Simulation summary

r²SCAN on HSE06 geometries predicts that a lithium-on-gallium substitution adjacent to a hafnium-on-gallium substitution (Li(Ga)–Hf(Ga)) in beta-Ga2O3 (C2/m) (charge 0, spin 1/2, on the Ga site with 6 O at a mean 2.00 Å and the Ga site with 6 O at a mean 2.00 Å, about C1 symmetry, nucleus: O with 2 Ga at 1.90 to 2.06 Å and 1 Li at 2.13 Å, with the most spin) has a CQ(¹⁷O) of -12.1 MHz and a site spin magnetisation (Voronoi-cell integration) of 0.785 electrons.